First-principles data

1. O6SnSrZr2 [No. 65]: r²SCAN volumetric mass density 5.774 g/cc, mean NN distance 2.197 Å, unit-cell parameter a 8.097 Å, lattice parameter b 8.217 Å, c-axis length 4.191 Å, avg. NN distance at the Sn site (12 neighbors) 2.934 Å
2. As2Pd2Sr [No. 139], (001) plane strained biaxially by +3%, remaining dimensions unchanged: r²SCAN (remark: doubtful) shortest As–neighbor distance in the first coordination shell 2.590 Å, longest As–neighbour distance in the first coordination sphere 2.643 Å
3. BaO6SrTi2 [No. 8], (001) plane strained biaxially by -1%: PBEsol energy difference ΔE with respect to the unstrained lattice 1.229 meV/atom, direction-averaged in-plane stress σ_ip (positive for tension) -1.870 GPa
4. ordered Hf0.5Ti0.5O2 [No. 47], +0.75% strain applied along the [010] axis: r²SCAN longest O–neighbour distance in the first coordination sphere 2.099 Å, mean lateral strain ε_lat -0.097 %
5. In3GaSe2S2 [P3m1], -3% biaxial strain in the (0001) plane: PBEsol+D3(BJ) computed bandgap energy 1.02 eV
6. ordered Hf0.5Zr0.5O2 [No. 7], +0.5% strain applied along the [001] axis: PBE hole effective mass (harmonic mean over directions) 1.892 mₑ, energy difference ΔE with respect to the unstrained lattice 0.189 meV/atom, stress along the uniaxial loading direction (positive for tension) 1.342 GPa
7. ordered Zr0.25Ti0.75O2 [No. 21], under +1.2% shear between [100] and [010]: PBE (remark: doubtful: the cells may differ in a second way, such as a distortion that only some of them made, so their differences needn't come from the stated change) hole effective mass (harmonic mean over directions) 2.608 mₑ, energy difference ΔE with respect to the unstrained lattice 0.128 meV/atom, stress in shear 0.406 GPa
8. Cd2Hg2SSeTe2 [No. 25]: LDA unit-cell parameter a 4.382 Å, lattice parameter b 17.55 Å, c-axis length 6.153 Å, volumetric mass density 6.963 g/cc, mean NN distance 2.627 Å, shortest Hg–neighbor distance in the first coordination shell 2.583 Å
9. STeW [No. 164], (0001) plane strained biaxially by -0.75%: PBE0 computed smallest valence-to-conduction band gap at the same k-point 2.757 eV
10. diamond cubic Si [No. 227]: HSE06 computed smallest valence-to-conduction band gap at the same k-point 3.316 eV [measured: smallest direct gap = 3.4 eV (300 K)]
11. HfS3 [P21/m]: PBE+D3(BJ) compression modulus 45 GPa
12. ordered Mg0.5Zn0.5Cl2 [No. 12], (100) plane strained biaxially by +1.6%, remaining dimensions unchanged: r2SCAN+D4 (remark: doubtful) hole effective mass (harmonic mean over directions) 1.904 mₑ
13. 4H-MnO3Sr, (0001) plane strained biaxially by -4.5%: CHGNet 0.3.0 (machine-learned potential) (remark: not the ground state) energy difference ΔE with respect to the unstrained lattice 33.43 meV/atom, direction-averaged in-plane stress σ_ip (positive for tension) -10.83 GPa
14. GeMg4O8Si [No. 156]: r²SCAN atomic volume 10.7 Å³/atom
15. Br3Cs2Rb [No. 139]: HSE06@PBE computed bandgap energy 5.30 eV
16. Mo4SeTe7 [Pm]: rev-vdW-DF2 shortest Mo–neighbor distance in the first coordination shell 2.555 Å, longest Mo–neighbour distance in the first coordination sphere 2.741 Å